Calculated properties

According to hybrid DFT (HSE06), NbCo3NiAg (space group Cm, monoclinic) (Cm ordering, 42% unlike pairs) (remark: doubtful: it includes the strain energy of another functional's geometry) has a formation energy per atom of 0.0 eV atom⁻¹.

At the TPSS level, TaNiGe (space group P-62m) (remark: doubtful: it includes the strain energy of another functional's geometry) shows a formation energy per atom of -0.4 eV atom⁻¹.